When SiMe3(NMe2) adsorbed on Si(100)-(2×1), with one NH2 and one H on each dimer, and every NH2 on the same side of the row (0.85 intact molecules per nm²) is calculated with rev-vdW-DF2//r²SCAN+rVV10 (remark: not checked against measurements), the adsorption energy (negative if bound) is -0.50 eV. We ran HSE06 hybrid DFT on a Si atom (bonded to 1 H at 1.71 Å and 4 Si at 2.35 to 2.54 Å; bonded to the added H; 3.6 Å into the Si from the interface) at interstitial H (charge -1; 3.0 Å into the Si from the interface) in a stack of SiO2-on-silicon system with (111) substrate orientation (remark: one small model of the interface) and found that its intrinsic-atomic-orbital (IAO) charge of Si (ground state) is 0.08 e.